Calculated properties

aminated monoclinic HfO2(001), with 3.8 bridging NH2 and 3.8 bridging OH per nm², reaction O-H* + HfCl4 → O-HfCl3* + HCl at a full inhibitor layer of aniline (bound by aniline + NH2* → C6H6N* + NH3; 3.8 per nm²), less one molecule per cell,, 1.06 nm² cell by rev-vdW-DF2//r²SCAN+rVV10 (remark: not checked against measurements; the slab has a lower form) -> overall reaction energy, separated reactants to separated products -0.40 eV